## O atom in an interstitial position near the boundary between monoclinic HfO2(001) and amorphous SiO2, 5.5 Å into the amorphous SiO2 from interface 1, bonded to 1 O at charge +2, bonded to 2 Si at charge -2
HSE06 hybrid DFT results
remark: one site in one model; shallow levels aren't counted; includes a wider rearrangement of the stack; the defect moves or rebonds away from this site; its depth differs with its charge
favoured charge state with the Fermi level at the valence band edge of monoclinic HfO2: 2 e
stable charge with the Fermi level at the CBM of monoclinic HfO2: -2 e